DFT results

At the DD-PBE0 on HSE06 geometries level, an Al vacancy in theta-Al₂O₃ [C2/m] (charge -2, spin 1/2, on the Al site with 4 O at a mean 1.77 Å, about Cs symmetry, nucleus: Al with 4 O at 1.75 to 1.80 Å, 3.13 Å from the atom with the most spin, mean of 2 alike) (remark: the isotropic part lacks core polarization) shows an a_iso(²⁷Al) of -1.10 MHz and a ²⁷Al dipolar hyperfine coupling b (A∥ = a_iso + 2b) of 0.58 MHz.
At the PBEsol on HSE06 geometries level, a Ge atom occupying an Al lattice site in w-AlN (charge 0, spin 1/2, about Cs symmetry, nucleus: Al with 4 N at 1.86 to 1.90 Å, 3.17 Å from the atom with the most spin, mean of 2 alike) (remark: this charge is never the stable one; rough, as it's sensitive to the k-mesh; the isotropic part lacks core polarization) shows an a_iso(²⁷Al) of 15.8 MHz and a ²⁷Al dipolar hyperfine coupling b (A∥ = a_iso + 2b) of 1.07 MHz.